{"formula": "CaScAu4Al2", "sg": "R-3m, rhombohedral", "case": "neutral scandium antisite on the calcium site (Sc_Ca), 32-atom supercell, referenced to the pure elements", "xc": "HSE06", "remark": "doubtful: it includes the strain energy of another functional's geometry", "defect formation enthalpy ΔHf [eV]": -0.26}
{"formula": "Cs2AsTe3", "sg": "P21/c", "case": "neutral Cs vacancy (7-fold site), 24-atom cell, from the pure elements", "xc": "PBEsol+D3(BJ)", "remark": "doubtful: it includes the strain energy of another functional's geometry", "defect formation enthalpy ΔHf [eV]": 3.62}
{"formula": "Cs2CuAuI6", "sg": "I4/mmm, tetragonal", "case": "neutral iodine vacancy defect (v_I) (6-fold site), 30-atom supercell, referenced to the pure elements", "xc": "AM05", "remark": "doubtful: it includes the strain energy of another functional's geometry", "defect formation enthalpy ΔHf [eV]": 0.81}
{"formula": "RaSr3S4", "sg": "Cmmm, orthorhombic", "case": "neutral strontium vacancy defect (v_Sr) (site 1 of 2), 32-atom supercell, referenced to the pure elements", "xc": "HSE06", "remark": "doubtful: it includes the strain energy of another functional's geometry", "defect formation enthalpy ΔHf [eV]": 8.46}
{"formula": "Ag6GaAl", "sg": "P4/mmm", "case": "neutral O interstitial, 32-atom cell, from the pure elements", "xc": "HSE06", "remark": "doubtful: it includes the strain energy of another functional's geometry", "defect formation enthalpy ΔHf [eV]": -1.04}
{"formula": "Cd2SeTe", "sg": "P3m1", "case": "neutral Cd vacancy (next to 1 Se and 3 Te), 36-atom cell, from the pure elements", "xc": "r²SCAN", "defect formation enthalpy ΔHf [eV]": 2.85}
{"formula": "Na2ThAs2", "sg": "P-3m1, trigonal", "case": "neutral sodium vacancy defect (v_Na), 45-atom supercell, referenced to the pure elements", "xc": "r²SCAN+D4", "defect formation enthalpy ΔHf [eV]": 1.96}
{"formula": "Ag7In3", "sg": "P-1, triclinic", "case": "neutral silver vacancy defect (v_Ag) (site 1 of 4), 30-atom host supercell, In-rich regime", "xc": "PBEsol", "defect formation enthalpy ΔHf [eV]": 0.46}
{"formula": "GaAl2N3", "sg": "I-4m2, tetragonal", "case": "neutral gallium antisite on the nitrogen site (Ga_N) (next to 2 Al and 2 Ga), 54-atom supercell, referenced to the pure elements", "xc": "MACE-MPA-0 (machine-learned potential)", "defect formation enthalpy ΔHf [eV]": 7.07}
{"formula": "Zn3AsBr2I", "sg": "Pm", "case": "neutral Br-on-As antisite, 28-atom cell, from the pure elements", "xc": "PBEsol", "defect formation enthalpy ΔHf [eV]": 0.95}
{"formula": "TaSiC2", "sg": "R3m, rhombohedral", "case": "neutral carbon vacancy defect (v_C) (site 6 of 8), 48-atom supercell, referenced to the pure elements", "xc": "PET-OMat-S (machine-learned potential)", "defect formation enthalpy ΔHf [eV]": 0.49}
{"formula": "Ti2CrCN2", "sg": "Immm, orthorhombic", "case": "neutral chromium antisite on the titanium site (Cr_Ti), 30-atom supercell, referenced to the pure elements", "xc": "r²SCAN", "defect formation enthalpy ΔHf [eV]": 2.31}
{"formula": "HgZn5S3Se3", "sg": "Pmm2, orthorhombic", "case": "neutral mercury antisite on the sulfur site (Hg_S) (site 3 of 3), 24-atom supercell, referenced to the pure elements", "xc": "SevenNet-0+D3(BJ) (machine-learned potential)", "defect formation enthalpy ΔHf [eV]": 2.30}
{"formula": "Pb6SnSe7", "sg": "C2/m, monoclinic", "case": "neutral lead antisite on the selenium site (Pb_Se) (site 1 of 4), 42-atom supercell, referenced to the pure elements", "xc": "PBEsol", "defect formation enthalpy ΔHf [eV]": 2.79}
{"formula": "Sc2Rh5ZnB2", "sg": "P4/mbm, tetragonal", "case": "neutral rhodium antisite on the zinc site (Rh_Zn), 40-atom supercell, referenced to the pure elements", "xc": "r²SCAN+SOC", "remark": "doubtful: it includes the strain energy of another functional's geometry", "defect formation enthalpy ΔHf [eV]": 1.99}
{"formula": "copper(I) telluride", "sg": "Cmcm, orthorhombic", "case": "neutral copper vacancy defect (v_Cu) (10-fold site), 36-atom host supercell, Te-rich regime", "xc": "rVV10", "defect formation enthalpy ΔHf [eV]": 0.33}
{"formula": "Mg5Sc6Al", "sg": "Cmmm, orthorhombic", "case": "neutral scandium vacancy defect (v_Sc) (next to 2 Al, 6 Mg and 6 Sc), 36-atom supercell, referenced to the pure elements", "xc": "PET-OMat-S (machine-learned potential)", "defect formation enthalpy ΔHf [eV]": 1.48}
{"formula": "MgInAl", "sg": "P4/nmm, tetragonal", "case": "neutral indium vacancy defect (v_In), 54-atom supercell, referenced to the pure elements", "xc": "PBEsol", "defect formation enthalpy ΔHf [eV]": 0.48}
{"formula": "BaPdI4O12", "sg": "P1, triclinic", "case": "neutral oxygen vacancy defect (v_O) (site 9 of 12), 36-atom supercell, referenced to the pure elements", "xc": "PBEsol", "defect formation enthalpy ΔHf [eV]": 1.55}
{"formula": "In7AsSb6", "sg": "I-4m2", "case": "neutral Sb interstitial, 28-atom cell, from the pure elements", "xc": "PBEsol", "defect formation enthalpy ΔHf [eV]": 1.87}
{"formula": "CaFe2Al3", "sg": "Cmcm", "case": "neutral Fe vacancy, 24-atom cell, from the pure elements", "xc": "WC", "remark": "doubtful: it includes the strain energy of another functional's geometry", "defect formation enthalpy ΔHf [eV]": 1.68}
{"formula": "Pd12AuIn3", "sg": "P4/mmm, tetragonal", "case": "neutral palladium vacancy defect (v_Pd) (site 5 of 5), 32-atom supercell, referenced to the pure elements", "xc": "PBEsol", "defect formation enthalpy ΔHf [eV]": 1.21}
{"formula": "Sc4Rh2PdZn", "sg": "R-3m, rhombohedral", "case": "neutral rhodium antisite on the palladium site (Rh_Pd), 32-atom supercell, referenced to the pure elements", "xc": "SevenNet-0 (machine-learned potential)", "defect formation enthalpy ΔHf [eV]": -0.30}
{"formula": "W5Mo3", "sg": "R32, rhombohedral", "case": "neutral nitrogen at an interstitial site (N_i), 32-atom host supercell, W-rich regime", "xc": "r²SCAN+SOC", "remark": "doubtful: it includes the strain energy of another functional's geometry", "defect formation enthalpy ΔHf [eV]": 0.39}
{"formula": "SrCu3O4", "sg": "Cmmm, orthorhombic", "case": "neutral strontium antisite on the copper site (Sr_Cu) (site 2 of 2), 32-atom supercell, referenced to the pure elements", "xc": "r²SCAN+D3(BJ)", "remark": "doubtful: it includes the strain energy of another functional's geometry", "defect formation enthalpy ΔHf [eV]": -3.76}
{"formula": "CdZn5O6", "sg": "Cm, monoclinic", "case": "neutral oxygen vacancy defect (v_O) (site 6 of 6), 24-atom supercell, referenced to the pure elements", "xc": "r²SCAN+rVV10", "defect formation enthalpy ΔHf [eV]": 4.41}
{"formula": "GaAl4P2Sb3", "sg": "Imm2, orthorhombic", "case": "neutral gallium antisite on the aluminum site (Ga_Al) (next to 1 P and 3 Sb), 30-atom supercell, referenced to the pure elements", "xc": "PET-OMat-S+D3(BJ) (machine-learned potential)", "defect formation enthalpy ΔHf [eV]": 0.06}
{"formula": "PtCu3Al", "sg": "R3m", "case": "neutral Cu vacancy (next to 3 Al, 6 Cu and 3 Pt), 35-atom cell, from the pure elements", "xc": "PET-OMat-S (machine-learned potential)", "defect formation enthalpy ΔHf [eV]": 1.00}
{"formula": "Pb5SnS6", "sg": "C2/m, monoclinic", "case": "neutral interstitial tin (Sn_i), 36-atom supercell, referenced to the pure elements", "xc": "HSE06", "remark": "doubtful: it includes the strain energy of another functional's geometry", "defect formation enthalpy ΔHf [eV]": 2.42}
{"formula": "Ga6AlAs7", "sg": "C2", "case": "neutral Al-on-Ga antisite (site 2 of 3), 56-atom cell, from the pure elements", "xc": "r²SCAN+SOC", "remark": "doubtful: it includes the strain energy of another functional's geometry", "defect formation enthalpy ΔHf [eV]": -0.34}
{"formula": "La2Ir4CuSi3", "sg": "P-4m2, tetragonal", "case": "neutral iridium vacancy defect (v_Ir) (site 2 of 3), 30-atom supercell, referenced to the pure elements", "xc": "HSE06", "remark": "doubtful: it includes the strain energy of another functional's geometry", "defect formation enthalpy ΔHf [eV]": 2.97}
{"formula": "YSc2Pt9", "sg": "P4/mmm, tetragonal", "case": "neutral scandium vacancy defect (v_Sc), 24-atom supercell, referenced to the pure elements", "xc": "HSE06", "remark": "doubtful: it includes the strain energy of another functional's geometry", "defect formation enthalpy ΔHf [eV]": 6.14}